According to r2SCAN, Ti₂Nb₃C₅(001) in #71 (remark: on (001), with the saddle 0.15 eV below the gas) has a ΔE‡_diss from H₂O(g) (r²SCAN) of 0.00 eV.
At the r2SCAN level, the (110) surface of Nb in Im-3m (remark: on (110), with the saddle 0.48 eV below the gas) shows a ΔE‡_diss from H₂O(g) (r²SCAN) of 0.00 eV.
According to r2SCAN, the (112) surface of RuBe3 in I4/mmm (remark: on (112), with the saddle 0.24 eV below the gas) has a ΔE‡_diss from H₂O(g) (r²SCAN) of 0.00 eV.
According to r2SCAN, La₄Co₂Sn₅(001) in #38 (remark: on the La side of (001), with the saddle 0.20 eV below the gas) has a ΔE‡_diss from H₂O(g) (r²SCAN) of 0.00 eV.